Computed values

Task: estimate the HSE06 result for the (B<sub>C</sub>–As<sub>Si</sub>) defect complex in 4H-carborundum (space group P6<sub>3</sub>mc, #186) (4H polytype, charge +1, spin 1/2, on the quasi-cubic site of C and the quasi-cubic site of Si, about C1 symmetry, nucleus: Si with 3 C at 1.88 to 1.89 Å and 1 B at 1.93 Å, 1.93 Å from the atom with the most spin) (remark: probably depends on the cell's size; the isotropic part lacks core polarization).
Answer: isotropic hyperfine constant a(²⁹Si) 18.7 MHz and A<sub>dip</sub>(²⁹Si) (A∥ = A<sub>iso</sub> + 2A_dip) 0.33 MHz

Q: What does r2SCAN+rVV10 give for the reaction O-H* + SiH3(NiPr2) → O-SiH3* + HNiPr2 (first ligand exchange) on hydroxylated β-Ga<sub>2</sub>O<sub>3</sub>(010) bearing 5.8 terminal and 5.8 bridging OH groups per nm² (simulation cell of area 1.37 nm²)?
A: The zero-point correction to the adsorption energy of the unreacted molecule is 0.01 eV.

Task: estimate the LAK on r2SCAN geometries result for an O atom (bonded to 3 In and 1 Ga; 3.28 Å from the defect) at an O vacancy (charge +2; the missing O was bonded to 3 In and 1 Ga; nearest metals In at 2.1 Å, In at 2.2 Å, In at 2.6 Å, Ga at 2.6 Å and In at 3.6 Å) in amorphous In-Ga mixed oxide with a molar In-to-Ga ratio of 3:1 (remark: such values missed their lab check; a learned potential made the glass).
Answer: ¹⁷O quadrupolar coupling constant C_Q 2.05 MHz

Task: estimate the PBEsol ΔSCF on r2SCAN+rVV10 geometries result for a C atom (bonded to H, 2 C and Pt) of intact adsorbed Pt(MeCp)Me3 on clean (100) surface of germanium with p(2×2) ordering of buckled dimers (areal coverage of 0.78 per square nanometer) (remark: not checked against measurements; partly dissociated, with a bond stretched by over 18%; at best metastable, as a reacted form is lower; less sure, as electrons probably drifted into a level that the hole pulls down).
Answer: core-level C 1s binding-energy shift (relative to C bonded to H, 2 C and Pt in gaseous Pt(MeCp)Me3, 1.42, 1.43 and 2.33 Å from its heavy neighbours) -0.98 eV

Q: What does LDA on r2SCAN+rVV10 geometries give for a free-standing (0001) film of 6 cation layers cut from wurtzite (P63mc) GaN (2×2 cell, with 4 × (F⁻ added on the positive face and H⁺ added on the negative face) per 35 Å² cell) (remark: not checked against measurements; the relaxation didn't fully converge; unsure, as the film's gap is nearly or fully closed in r2SCAN+rVV10; includes the effect of the field from its faces' net charge)?
A: The slab energy in excess of the bulk crystal and free HF at 0 K, divided by the total area of both surfaces is 0.173 J m-2, the total energy minus the energies of bulk wurtzite (B4, P63mc) and isolated HF at 0 K is 31.7 meV per cation and the reaction energy relative to the bare film per pair of charges added to the surfaces, with uptake of HF (negative if favorable) is -3.343 eV.

Task: estimate the LDA result for nitrogen-doped polar orthorhombic Hf<sub>0.5</sub>Zr<sub>0.5</sub>O<sub>2</sub> (space group Pca2_1), N on 3.12% of anion sites, compensating V_O on 1.56% of O sites ((001) layer under equibiaxial strain of 0%, one Hf<sub>16</sub>Zr<sub>16</sub>O<sub>61</sub>N<sub>2</sub> special quasi-random cell, domain-wall-free polarization reversal through the tetragonal phase) (remark: not checked against measurements; the tetragonal structure is distorted).
Answer: switching barrier E<sub>b</sub> 50.7 meV per formula unit, energy of the polarization-reversed state with respect to the starting state, for a fixed dopant arrangement 12.1 meV per formula unit and half the switched polarization along c 51.9 μC/cm²

Task: estimate the r2SCAN on HSE06 geometries result for the point defect Ni<sub>B</sub> in c-boron nitride (charge 0, spin 3/2, about Td symmetry, nucleus: B with 4 N at 1.56 to 1.57 Å, 4.44 Å from the atom with the most spin, mean of 12 alike) (remark: in a test radical the isotropic part was over 25% off the all-electron value).
Answer: ¹¹B Fermi contact term A<sub>iso</sub> -0.34 MHz and ¹¹B anisotropic hyperfine constant b (A∥ = a + 2b) 0.29 MHz

Q: What does rev-vdW-DF2 give for the reaction NiCp(NO)* → Ni(NO)* + (Cp)* on Ni/Si-terminated NiSi(111) precovered with 1.9 (Cp) per nm² (A = 1.54 nm²) (remark: this method missed its lab check on clean surfaces' barriers; the surface itself rearranges; only an estimate, as no saddle converged)?
A: The activation energy (E<sub>a</sub>) relative to the adsorbed reactant state is 1.51 eV and the E<sub>a</sub>,app (from the gas-phase reactant) is -1.11 eV.